DFT results

Crystal; Symmetry; System; Functional; Remark; Computed band gap [eV]
Co₂Ga₂Ge; #164; +1% (0001) biaxial strain; PBEsol; -; 0.0
Pb₂In₂S₃Po₂; #164; -; r²SCAN+rVV10; doubtful: the gap is so narrow that the bands may be crossed or inverted; 0.1